Q: What does r²SCAN give for SiGe (space group F-43m) doped with 7.3×10²⁰ cm⁻³ Tl occupying 3.12% of the Si sublattice (ordered alloy, periodic array of neutral dopants, at the undoped r2SCAN lattice, no spin-orbit coupling) (remark: not checked against measurements)?
A: The dopant scattering potential for holes (rms matrix element times cell volume, between states 0.57 Å⁻¹ apart and 0.34 eV from the band edge) is 140 eV Å³.

Q: What does LAK on r2SCAN+rVV10 geometries give for 2H-WS2 (P63/mmc) with Nb on 4.17% of the W sites (7.7×10²⁰ cm⁻³) (bulk layered crystal, periodic array of neutral dopants, at the undoped r2SCAN+rVV10 lattice, no spin-orbit coupling) (remark: not checked against measurements)?
A: The dopant scattering potential for holes (rms matrix element times cell volume, between states 0.66 Å⁻¹ apart and 0.67 eV from the band edge) is 82 eV Å³.

Task: estimate the r²SCAN result for Si (Fd-3m) with Tl on 3.12% of the Si sites (1.5×10²¹ cm⁻³) (periodic array of neutral dopants, at the undoped r2SCAN lattice, no spin-orbit coupling) (remark: not checked against measurements).
Answer: dopant scattering potential for holes (rms matrix element times cell volume, between states 0.82 Å⁻¹ apart and 0.32 eV from the band edge) 160 eV Å³

Task: estimate the TASK on r2SCAN geometries result for B-doped 3C-SiC (F-43m) with 3.7% of the Si sites substituted (1.8×10²¹ cm⁻³) (periodic array of neutral dopants, at the undoped r2SCAN lattice, no spin-orbit coupling) (remark: not checked against measurements).
Answer: dopant scattering potential for holes (rms matrix element times cell volume, between states 0.83 Å⁻¹ apart and 0.26 eV from the band edge) 16 eV Å³

Task: estimate the r²SCAN result for Si:Al (Fd-3m, [Al] = 3.9×10²⁰ cm⁻³, 0.781% of Si sites) (periodic array of neutral dopants, at the undoped r2SCAN lattice, no spin-orbit coupling) (remark: not checked against measurements).
Answer: dopant scattering potential for holes (rms matrix element times cell volume, between states 0.50 Å⁻¹ apart and 0.23 eV from the band edge) 51 eV Å³

Task: estimate the HSE06 on r2SCAN geometries result for 3C-SiC (F-43m) with B on 3.12% of the Si sites (1.5×10²¹ cm⁻³) (periodic array of neutral dopants, at the undoped r2SCAN lattice, no spin-orbit coupling) (remark: not checked against measurements).
Answer: dopant scattering potential for holes (rms matrix element times cell volume, between states 0.72 Å⁻¹ apart and 0.16 eV from the band edge) 25 eV Å³

Q: What does TASK on r2SCAN geometries give for Si3Ge in the P-4m2 structure with 3.12% substitution of Ge by B (3.8×10²⁰ cm⁻³) (ordered alloy, periodic array of neutral dopants, at the undoped r2SCAN lattice, no spin-orbit coupling) (remark: not checked against measurements)?
A: The dopant scattering potential for holes (rms matrix element times cell volume, between states 0.49 Å⁻¹ apart and 0.25 eV from the band edge) is 16 eV Å³.

Q: What does HSE06 on r2SCAN geometries give for 3C-SiC (F-43m) with Al on 3.12% of the Si sites (1.5×10²¹ cm⁻³) (periodic array of neutral dopants, at the undoped r2SCAN lattice, no spin-orbit coupling) (remark: not checked against measurements)?
A: The dopant scattering potential for holes (rms matrix element times cell volume, between states 0.72 Å⁻¹ apart and 0.16 eV from the band edge) is 33 eV Å³.